Simulation summary

AlInSe3 (P6_1, No. 169) / DFT-HSE06 / formation energy -0.83 eV/atom
S2O5F2 (P-421c) / an optimally tuned hybrid (PBE-based) / calculated excess of the least direct gap over the band gap, by the optimally tuned hybrid 0.00 eV / tuned share of exact exchange at short range 45.4 % / spread of the Wannier function that it's tuned on 2.54 Å²
ordered Bi2Te1.5Se1.5 (R3m, No. 160) / DFT-HSE06 / calculated band gap 0.48 eV
NaRbTe5 (Cm, No. 8) / r2SCAN+rVV10 / shear modulus 7 GPa / Young's modulus 18 GPa
HfSiO4 (I4_1/amd, No. 141) / DFT-HSE06 / calculated least direct gap 7.68 eV / calculated band gap with spin-orbit coupling 7.28 eV; vs experimental value: HfSiO4 (amorphous): band gap 6.0 eV
ZnBaF4 (Cmc2_1, No. 36) / r2SCAN+rVV10 / density 5.32 g/cm³ / energy above competing phases 6 meV/atom / cohesive energy 4.67 eV/atom
AlGa2Te3 (C2/m, No. 12), neutral Al vacancy defect / r2SCAN+rVV10 / change of the net moment by a vacancy 0.00 μB
ThAl4Si2 (Cmmm) / r2SCAN+rVV10 / formation energy -0.24 eV/atom
In2Ag2Sr (Pnma, No. 62), (001) surface / DFT-r2SCAN / surface energy 0.77 J/m2
Al7CuSr2 (P-4m2, No. 115), F at an interstitial site / DFT-r2SCAN (remark: with the framework broken) / binding energy of one added F atom 3.93 eV
SnIn2ZnP4 (I-42m, No. 121), Mn substituting for In / r2SCAN, against HSE06's band edges / defect's donor level, below the conduction-band bottom 1.40 eV / defect's acceptor level, above the valence-band top 0.42 eV / defect's deepest level, from the nearer band edge 0.42 eV / peak of the defect's emission 0.91 eV / defect's classical barrier to capture 1.59 eV
CdSe (P63mc) / r2SCAN+rVV10 / shear modulus 14 GPa / Young's modulus 40 GPa; vs experimental value: CdSe (F-43m): Young's modulus 53 GPa (film, on GaSb (211)B substrate, nanoindentation)
AgAuSnTe3 (P21/m) / r2SCAN+rVV10 / bulk modulus 41 GPa
rock salt CaO / DFT-r2SCAN / density 3.38 g/cm³ / energy above competing phases -963 meV/atom; vs experimental value: density 3.34 g/cm³ (cubic, 298 K)
Cu2GeSe2S (Cc, No. 9) / r2SCAN+rVV10 / volume 20.1 Å³/atom
OsAc2O6 (P2_1/c, No. 14), (10-4) surface / r2SCAN+rVV10 / surface energy 0.98 J/m2